First-principles data

an O vacancy with added H near the interface of amorphous Al2O3 on amorphous InGaZnO4, 1.2 Å into the amorphous Al2O3 from interface 1 by r2SCAN (remark: one site in one model; includes a wider rearrangement of the stack; a lower structure may be missing; the passivant doesn't stay bonded at the defect; not checked against measurements) -> H dissociation energy to interstitial H 5.2 Å into a-Al₂O₃, EF at the VBM of a-InGaZnO₄ 0.33 eV, Eb(H) referenced to H interstitial 5.2 Å inside a-Al₂O₃, bound > 0, EF = EC of a-InGaZnO₄ 0.33 eV